Calculated properties

Zr8Co2NiPt (P422); DFT-PBEsol; bulk modulus B 136 GPa
Mo$_{3}$SnS$_{7}$Te (P3m1); rVV10; bulk modulus B 52 GPa
Ni$_{2}$AuCu (P4/mmm); DFT-PBEsol; bulk modulus B 199 GPa
cubic perovskite BaNbO$_{3}$ (Pm-3m); DFT-PBEsol; bulk modulus B 188 GPa